{"formula": "C3H12AlN", "sg": "R3m", "xc": "v2-sregTM", "calculated smallest direct gap [eV]": 5.578}
{"formula": "La2CuO4", "sg": "Cmce", "case": "+3% uniaxial strain along [010], other dimensions held", "xc": "GGA-PBEsol", "density of states within about 0.4 eV of the Fermi level [states/eV per atom]": 0.143, "energy relative to the unstrained cell [meV/atom]": 8.353, "uniaxial stress, positive in tension [GPa]": 6.867}
{"formula": "Ag3Cu3Sn2", "sg": "No. 160", "xc": "SCAN", "density of states within about 0.2 eV of the Fermi level [states/eV per atom]": 0.216}
{"formula": "Ge2HfSiO8", "sg": "No. 47", "case": "constrained to the Ge2TiSiO8 lattice", "xc": "r²SCAN", "hole mass (harmonic mean over directions) [m_e]": 1.669, "shear modulus (Hill average) [GPa]": 122.5, "Young's modulus (Hill average) [GPa]": 326.8, "Poisson's ratio (Hill average)": 0.334, "longitudinal speed of sound in a polycrystal [km/s]": 8.275, "transverse speed of sound in a polycrystal [km/s]": 4.132}